With r²SCAN, we obtain for Ag2Br6W [R-3] (remark: doubtful: it includes the strain energy of another functional's geometry) a ΔH_f of -0.54 eV per atom.